Computed values

(100)-oriented ordered In0.4Al0.6P surface (No. 44), t_film = 6.0 Å by PET-OMat-S (machine-learned potential) -> γ_surf 0.8 J/m²